We ran DD-PBE0 on HSE06 geometries on the Fe<sub>Ga</sub> defect in gallium nitride (GaN) (charge 0, spin 5/2, about C3v symmetry, nucleus: Ga with 4 N at 1.94 to 1.95 Å, 3.18 Å from the atom with the most spin, mean of 3 alike) and found that its ⁶⁹Ga quadrupolar coupling constant C<sub>Q</sub> is 3.44 MHz and its N↑ − N↓ in the atom's Voronoi cell is 0.009 electrons.